Simulation summary

α-cristobalite SiO2(101) with 4.9 single silanols per nm², surface O atom (bonded to H and Si, and to Hf of the adsorbate; level with the adsorbate-free surface's top heavy atom) beside the adsorbed product of the step O-HfCl3* + N2H4 → O-HfCl2(NHNH2)* + HCl (earlier: HfCl4 binds at O-H and loses Cl as HCl), coverage 0.61 per nm²
functional: r2SCAN+rVV10
remark: the product may have lower forms
bond length O-H: 0.97 Å
bond length O-Si: 1.67 Å
bond length O-Hf (to the adsorbate): 2.39 Å